{"formula": "orthorhombic Fe2O3 (ferric oxide)", "sg": "Imma", "experiment": "Fe2O3 (α): band gap 2.2 eV (n-type)", "xc": "r2SCAN+U", "computed Eg [eV]": 1.62}
{"formula": "Ba10(PO4)6S", "sg": "P-3", "xc": "HSE06", "computed Eg [eV]": 4.25}
{"formula": "Cs3RbPb2Sn2", "sg": "Cc", "case": "start: r²SCAN", "xc": "GW (G0W0 from r2SCAN)", "computed Eg [eV]": 1.55}
{"formula": "Nb3In6Si", "sg": "C2/m", "xc": "r2SCAN", "computed Eg [eV]": 0.00}
{"formula": "orthorhombic LiBiO2", "sg": "Fdd2", "xc": "HSE06", "computed Eg [eV]": 1.71}
{"formula": "Li6LaAs3", "sg": "R-3m", "xc": "HSE06", "computed Eg [eV]": 0.92}
{"formula": "monoclinic ErYO2(SeO4)", "sg": "P2_1/c", "xc": "r2SCAN+rVV10", "remark": "4f levels left out", "computed Eg [eV]": 3.92}
{"formula": "tetragonal Mg9Mn6V5O20", "sg": "I-4m2", "xc": "r2SCAN+U", "computed Eg [eV]": 1.29}